Compound  Space group  System  Theory  Remark  Result
Ag5CuSn2  Pmm2  -3% uniaxial strain along [100]  DFT (r2SCAN)  -  lattice constant a 4.577 Å; lattice constant b 5.992 Å; lattice constant c 5.249 Å; density 9.693 g/cm³; mean distance to the nearest neighbour 2.851 Å; shortest distance from Cu to its first shell of neighbours 2.816 Å
ordered ZnS₀.₅Te₀.₅  R3m, No. 160  +1.5% uniaxial strain along [0001]  Stillinger-Weber (force field)  -  lowest optical phonon at the zone centre (negative if imaginary) 84.68 cm⁻¹
AuB₃P₃  Pm, No. 6  -  DFT (PBE)  doubtful  mean distance from the Au site to its 4 nearest neighbours 2.261 Å
BaTiO₃  Pm-3m, No. 221  on the lattice of SrTiO3  SevenNet-l3i5 (machine-learned potential)  -  lowest optical phonon at the zone centre (negative if imaginary) -42.86 cm⁻¹
CsPbBr₃  I4/mcm, No. 140  -  HSE06@PBE  -  theoretical smallest direct gap 2.258 eV
ordered Al₀.₅Sc₀.₅N  P4/mmm, No. 123  -  RPBE  -  volume 10.4 Å³ per atom
Sb  Pm-3m  -  revPBE  -  mean Fermi velocity 15.44 10⁵ m/s
Tl₅Ga₃  C2/m, No. 12  -  DFT (PBE)  -  density of states at the Fermi level 0.480 states/eV per atom
Cu2GaAlO4  P-3m1  +2% biaxial strain in the (0001) plane  DFT (PBEsol)  -  energy relative to the unstrained cell 7.457 meV/atom; mean in-plane stress, positive in tension 5.755 GPa
InSbPAs  Pmm2, No. 25  -  DFT (PBEsol)  doubtful: it relaxed to a cell whose proportions differ from the given one's by over 8%  energy of formation -0.01 eV per atom
ordered In₀.₅Al₀.₅N  Pna2₁, No. 33  -1% uniaxial strain along [010]  DFT (PBE)  -  mean electron mass 0.18 electron masses
Tl₆TeO₆  R-3, No. 148  +0.75% uniaxial strain along [1-100]  DFT (PBE)  -  lattice constant c 11.18 Å; density 7.866 g/cm³; mean distance to the nearest neighbour 2.177 Å; shortest distance from O to its first shell of neighbours 1.975 Å; longest distance from O to its first shell of neighbours 1.977 Å; mean transverse strain -0.314 %